1. ZrSSe (C2/m): GFN1-xTB (tight binding) (remark: doubtful: it relaxed to a cell whose proportions differ from the given one's by over 8%) volume 23 Å³ per atom
2. ordered NiGe0.25Si0.75 (Pm, No. 6), -0.75% strain applied along the [001] axis: DFT-PBEsol density of states within about 0.2 eV of the Fermi level 0.258 states/eV per atom
3. Cd6ZnSTe6 (Cm): Stillinger-Weber (force field) bulk modulus 46 GPa
4. Si4N4Cl3Br, ultrathin sheet: DFT-HSE06 (remark: doubtful) ionization potential 7.2 eV